Calculated properties

We ran r2SCAN+rVV10//rev-vdW-DF2 on the elementary step CH$_3$CH$_2$OH(ad) → CH$_2$CH$_2$OH(ad) + H(ad) on acac-modified Mo(110) (ligand density 2.3 nm⁻²) (1.75 nm² cell, acac: acetylacetonate) (remark: not checked against measurements; the layer has a lower arrangement that the search missed) and found that its reaction energy (each species adsorbed separately) is -0.31 eV. When C2H4 adsorbed on Si0.5Ge0.5(100), with OH on each dimer's Si and H on its Ge, on alternate sides of the row (coverage 0.82 per nm², intact) is calculated with rev-vdW-DF2//r2SCAN+rVV10 (remark: not checked against measurements; one random arrangement of the alloy; at best metastable, as a reacted form is lower in r2SCAN+rVV10), the adsorption energy (negative if bound) is -0.31 eV. We ran PBEsol (partly with r2SCAN force constants) + T-matrix and Boltzmann transport on Ir on Ge's site in diamond-cubic Ge in Fd-3m (charge -1, no free-carrier scattering, 1e20 defects/cm³) (remark: the same calculation in r2SCAN missed its lab check on dopants that give free carriers; rough, as its electronic state depends on the k-points; the host's gap nearly or wholly closes in this functional; the force constants are rough; sensitive to a small gap between the defect's levels) and found that its mean phonon-defect scattering rate (0.5 THz) is 7.2 ns⁻¹, its mean phonon-defect scattering rate (1 THz) is 45 ns⁻¹, its mean phonon-defect scattering rate (1.5 THz) is 54 ns⁻¹, its mean phonon-defect scattering rate (2 THz) is 75 ns⁻¹, its mean phonon-defect scattering rate (3 THz) is 63 ns⁻¹ and its mean phonon-defect scattering rate (4 THz) is 26 ns⁻¹. We ran B3LYP-D4/C-PCM with no outer waters on aqueous [CrO2(C4H5O6)(OH)] (tetrahedral, singlet, ligand bound by 1 alcohol O, protonated at alcohol O and carboxyl O ×2; ligand, in any protonation state: L-tartrate) and found that its O-H bond length of the most positive H is 0.978 Å, its zero-point energy is 327.2 kJ/mol and its coordination number of Cr is 4. We ran r2SCAN meta-GGA on an O atom (bonded to 2 Ga and 1 Zn; 3.39 Å from the defect) at interstitial H (charge -1; as H on metal; nearest metals Ga at 1.6 Å, Zn at 2.5 Å, Zn at 3.0 Å, Zn at 3.1 Å and Zn at 3.2 Å) in amorphous Ga-Zn-O with Ga:Zn = 2:1 (remark: such values missed their lab check; a learned potential made the glass; usually not the lowest form at this charge) and found that its quadrupole coupling C_Q of ¹⁷O is 4.97 MHz and its field-gradient asymmetry η is 0.40. We ran r2SCAN+rVV10 on the etch step (*C)3Si• + C2F6(g) → (*C)3SiF + CF3(CF2)(g) (the dangling bond taking F from C2F6) on 4H-SiC(0001) with a single hydrogen atom chemisorbed on each first-layer Si atom (periodic slab with a lateral area of 0.98 nm²) (remark: on the hexagonally stacked one of this polytype's two terraces; charges from the smooth valence density) and found that its Bader charge of the reacting Si atom at the transition state is 2.41 e, its Bader charge of the reacting F atom at the transition state is -0.63 e and its Bader charge of the reacting C atom at the transition state is 1.62 e. We ran LAK on r2SCAN geometries on an O atom (bonded to 4 In at 2.09 to 2.35 Å) in In$_2$O$_3$ with an amorphous structure (sample 6, generated by quenching, no defect introduced) (remark: such values missed their lab check; a learned potential made the glass) and found that its quadrupole coupling C_Q of ¹⁷O is -1.68 MHz. We ran HISS on interstitial carbon close to the interface of SiO$_2$ with the (1$\bar{1}$00) face of 4H-SiC (6.2 Å into the 4H-SiC from interface 2, bonded to 1 C + 2 Si at charge +2, bonded to 4 Si at charge -2, Fermi level at the VBM of 4H-SiC, against graphite) (remark: one site in one model; the defect moves or rebonds away from this site; not checked against measurements) and found that its formation energy (charge -2) is 12.63 eV. We ran ωB97X-D3(BJ) on the transition state of the gas-phase abstraction Co(acac)2 + CH3 → Co(CH3C(O)CHC(CH2)O)(acac) + CH4 (quintet path; acac: acetylacetonate) and found that its C-H distance (breaking bond) is 1.29 Å, its C-H Mayer bond order (breaking bond) is 0.56, its C-H distance (forming bond) is 1.41 Å and its C-H Mayer bond order (forming bond) is 0.49. We ran binary-encounter-Bethe (BEB) theory on Hartree-Fock orbitals with an ωB97M-V threshold on gaseous SeO2 (name: selenium dioxide) (remark: this method missed its lab check) and found that its peak total electron-impact ionization cross section is 5.82 Å². We ran r2SCAN meta-GGA on Sn occupying the Cu site at the (211) twin boundary in θ-CuAl$_2$ (solute concentration per unit boundary area: 1.36 nm⁻²) (remark: not checked against measurements; may include another fault beside the boundary; a lower, rearranged form isn't counted) and found that its segregation energy from the same sort of site in bulk CuAl2 (negative if bound) (most stable site) is -0.38 eV. We ran r2SCAN meta-GGA on a tantalum atom occupying a cadmium lattice site (TaCd) in cubic CdTe (spin-polarized, total moment 0 μB at charge state +3 and 1 μB at charge state +2) and found that its mass-weighted displacement ΔQ between the charge states (+3/+2) is 3.33 amu^½ Å and its largest displacement of an atom between the charge states (+3/+2) is 0.08 Å. We ran HSE06 (partly with r2SCAN force constants) + T-matrix and Boltzmann transport on an iron atom occupying a gallium lattice site (FeGa) in alpha-Ga$_2$O$_3$ (defect conc. 1E20/cm3, q = +2, 3 unpaired e⁻, excl. free-carrier scattering) (remark: the same calculation in r2SCAN missed its lab check on dopants that give free carriers; the defect's scattering is probably a little low; leaves out scattering by the defect's spin or reorientation) and found that its mean phonon-defect scattering rate from the force-constant change alone (1.5 THz) is 1.9 ns⁻¹, its mean phonon-defect scattering rate from the force-constant change alone (2 THz) is 7.8 ns⁻¹, its mean phonon-defect scattering rate from the force-constant change alone (3 THz) is 87 ns⁻¹, its mean phonon-defect scattering rate from the force-constant change alone (4 THz) is 74 ns⁻¹, its mean phonon-defect scattering rate from the force-constant change alone (6 THz) is 82 ns⁻¹ and its mean phonon-defect scattering rate from the force-constant change alone (8 THz) is 110 ns⁻¹. We ran HSE06 hybrid DFT on Zn on Al's site near the interface of amorphous Al2O3 on amorphous InGaZn4O7 (0.1 Å into the amorphous Al2O3 from interface 2, at a site bonded to 4 O) (remark: one site in one model; the glass itself may hold the carrier; this method missed its lab check) and found that its transition level above valence band of amorphous InGaZn4O7 (0/-1) is 0.83 eV, its transition level below conduction band of amorphous InGaZn4O7 (0/-1) is 1.65 eV, its transition level above valence band of amorphous Al2O3 (0/-1) is 0.92 eV and its transition level below conduction band of amorphous Al2O3 (0/-1) is 4.52 eV. We ran r2SCAN meta-GGA on substitutional W on the Ni site at the NiAl(110)/Ru(0001) coincidence interface (most stable site, solute coverage 1 per 0.93 nm², surface-cell ratio 8:15, rotation angle 30°, Ru strain -0.2% and -2.2%) (remark: an idealized interface, with no sites tried inside the Ru) and found that its shortest W-Ru distance from the solute is 2.36 Å, its shortest W-Ni distance from the solute is 2.52 Å, its shortest W-Al distance from the solute is 2.62 Å, its Bader charge of the W solute is -0.98 e, its Hirshfeld magnetic moment of the W solute is 0.00 μB and its Voronoi volume of the W solute is 13.8 Å³. We ran HSE06-D3(BJ)//r2SCAN+rVV10 on the reaction O-H* + (O)2InMe* → (O)3In* + CH4 (later ligand exchange; following O-H* + InMe3 → O-InMe2* + CH4 and then O-H* + O-InMe2* → (O)2InMe* + CH4; the grafted In is bonded to two O and one OH of the surface) on hydroxylated α-Al2O3(0001), with 15.3 bridging OH per nm² (1.37 nm² cell) (remark: not checked against measurements) and found that its reaction energy (to the separated products) is 1.43 eV, its reaction energy (to the adsorbed products, before desorption) is 1.15 eV and its desorption energy of the gaseous product is 0.28 eV.